Simulation summary

formula; symmetry; case; experiment; method; remark; result
Sb2Se2Te; -; sheet, two layers, turned 180°, Se over Te; -; PBE+D3; -; theoretical band gap 0.37 eV
Mo1 Nb1 S4; No. 8; -; -; DFT-r2SCAN; -; density of states within about 0.4 eV of the Fermi level 0.484 states/eV per atom
PbBi2Te4; -; sheet; -; DFT-HSE06; -; ionization potential 5.75 eV
TaS2; -; sheet; -; rev-vdW-DF2; -; density of states within about 0.2 eV of the Fermi level 0.751 states/eV per atom
Si2 Sn1; No. 74; -; -; DFT-PBE; -; volume 24.8 Å³ per atom
Cd3ZnS2Se2; Pm; -; -; DFT-PBEsol; -; volume 24.8 Å³ per atom
Co1 Fe1; No. 187; -; Co1 Fe1 (phase not stated): saturation moment per atom 2.4 μB (293 K); DFT-PBE; doubtful; net magnetic moment 0.43 μB per atom
CuAu-ordered GaInSb2; P-4m2; -; -; SevenNet-0 (machine-learned potential); -; volume 33.3 Å³ per atom